DFT results

rSCAN predicts that ordered Ge0.5Sn0.5 (Fm-3m, #225) has an electronic density of states near the Fermi level (within about 0.2 eV) of 0.514 states/eV per atom and an average vF of 13.38 10⁵ m/s.

rigid-ion Morse (force field) gives Ti2ZrBa3O9 (P-3m1, #164) a volume of 13.4 A^3/atom.

PBE+D4 predicts that ordered GaSe0.5S0.5 (P-6m2, #187) (P-6m2 ordered phase, 0% dissimilar pairs) (remark: doubtful: it includes the strain energy of another functional's geometry) has a formation energy per atom of -0.66 eV atom⁻¹.

SevenNet-l3i5+D3(BJ) (machine-learned potential) gives Cd2Zn3Se5 (R3m) a formation energy per atom of -0.60 eV atom⁻¹.

PET-MAD-S 1.6 (machine-learned potential) gives Al2NAs (Pmn2_1, #31) a volume of 15.4 A^3/atom.

PET-OMat-S (machine-learned potential) gives Ti2WSiO8 (Pm, #6) a min. optical phonon freq. at Γ (imag. as negative) of 82.85 cm-1.

PBE+U gives barium iron tantalate (Fm-3m, #225) a total magnetic moment per atom of 0.50 μB/atom.

PBE+D3(BJ) gives WVN2Se2 (P4mm, #99) (cell parameters taken from SnWN2Se2) an electronic density of states near the Fermi level (within about 0.2 eV) of 0.457 states/eV per atom.

SCAN predicts that WC-type tantalum carbide has an electronic density of states near the Fermi level (within about 0.2 eV) of 0.768 states/eV per atom and an average vF of 3.931 10⁵ m/s.

PBE predicts that NiCoTiSi3 (R3m, #160) (under biaxial strain of +1% in the (0001) plane) has an electronic density of states near the Fermi level (within about 0.2 eV) of 0.470 states/eV per atom, an energy relative to the unstrained structure of 1.937 meV atom⁻¹ and a mean biaxial stress (tension positive) of 2.484 GPa.

PBE+D3(BJ) predicts that Be2Li2CSe (P4mm, #99) has a me* of 0.71 m0.

PBE+SOC predicts that ordered Sn1.5Ge0.5C (P3m1, #156) has a volume of 20.4 A^3/atom.